Calculated properties

gas-phase reaction V(nPr)Cl3 → VCl3 + nPr by PBE0-D3(BJ) => BDE at 298 K 163.2 kJ mol⁻¹, reaction entropy at a temperature of 298 K and a pressure of 1 bar 191 J/(mol K)
gas-phase reaction Y(iPr-amd)3 → Y(iPr-amd)2 + iPr-amd, iPr-amd: N,N'-diisopropylacetamidinato by r²SCAN-D4//PBE0-D3(BJ) (remark: not checked against measurements; the functionals disagree widely) => BDE at 298 K 469.2 kJ mol⁻¹
gas-phase reaction PMe2(NH2) → PMe2 + NH2 by PBE0-D3(BJ) (remark: not checked against measurements) => BDE at 298 K 329.0 kJ mol⁻¹, reaction entropy at a temperature of 298 K and a pressure of 1 bar 160 J/(mol K)
gas-phase reaction InCl2(OMe) → InCl2 + OMe by r²SCAN-D4//PBE0-D3(BJ) (remark: not checked against measurements) => BDE at 298 K 255.7 kJ mol⁻¹
gas-phase reaction Si(allyl)Cl3 → SiCl3 + allyl by CCSD(T)//PBE0-D3(BJ) (remark: not checked against measurements; the program warned about an electronic state) => BDE at 298 K 326.9 kJ mol⁻¹
gas-phase reaction BHBr2 → BHBr + Br by PBE0-D3(BJ) (remark: not checked against measurements) => BDE at 298 K 425.1 kJ mol⁻¹, reaction entropy at a temperature of 298 K and a pressure of 1 bar 135 J/(mol K)
gas-phase reaction OsO4 → OsO3 + O by PBE0-D3(BJ) (remark: not checked against measurements) => BDE at 298 K 429.9 kJ mol⁻¹, reaction entropy at a temperature of 298 K and a pressure of 1 bar 159 J/(mol K)
gas-phase reaction SbCl3(NH3) → SbCl3 + NH3 by ωB97M(2)//PBE0-D3(BJ) (remark: not checked against measurements) => BDE at 298 K 38.5 kJ mol⁻¹
gas-phase reaction Nb(O)H3 → Nb(O)H2 + H by ωB97M(2)//PBE0-D3(BJ) (remark: not checked against measurements) => BDE at 298 K 288.5 kJ mol⁻¹
gas-phase reaction TiCl2(OiPr)2 → TiCl2(OiPr) + OiPr by ωB97M-V//PBE0-D3(BJ) in PySCF (remark: not checked against measurements; unsure, as CCSD(T) disagrees) => BDE at 298 K 376.2 kJ mol⁻¹
gas-phase reaction CoCl2(py) → CoCl2 + pyridine, py: pyridine by PBE0-D3(BJ) (remark: this method missed its lab check) => BDE at 298 K 124.4 kJ mol⁻¹, reaction entropy at a temperature of 298 K and a pressure of 1 bar 143 J/(mol K)
the gas-phase reaction TaF2Cl3 → TaFCl3 + F by ωB97M(2)//PBE0-D3(BJ) => BDE at 298 K 539.6 kJ mol⁻¹
gas-phase reaction Zr(MeCp)F3 → Zr(MeCp)F2 + F by r²SCAN-D4//PBE0-D3(BJ) (remark: not checked against measurements) => BDE at 298 K 627.5 kJ mol⁻¹
gas-phase reaction SiH3(OtBu) → SiH2(OtBu) + H by ωB97M-V//PBE0-D3(BJ) => BDE at 298 K 388.6 kJ mol⁻¹, Δ$_r$G (298 K, 1 bar) 353 kJ mol⁻¹, Δ$_r$G (500 K, 1 bar) 328 kJ mol⁻¹, Δ$_r$G (700 K, 1 bar) 302 kJ mol⁻¹
gas-phase reaction Ni(C2H4)(CO)3 → Ni(CO)3 + C2H4 by PBE0-D3(BJ) (remark: this method missed its lab check) => BDE at 298 K 69.2 kJ mol⁻¹, reaction entropy at a temperature of 298 K and a pressure of 1 bar 146 J/(mol K)
gas-phase reaction AsMe2Cl → AsMe2 + Cl by CCSD(T)//PBE0-D3(BJ) => BDE at 298 K 329.0 kJ mol⁻¹